Simulation summary

r2SCAN predicts that the hafnium zirconium tin carbide Hf₃ZrSn₂C₂ in P3m1 has a planar-surface α_s of 46 %, a plasmonic FOM (−Re ε/Im ε) at 450 nm of 0.00, a R at 450 nm of 49 % and a reflectivity difference ΔR between polarisations at λ = 450 nm of 2 points.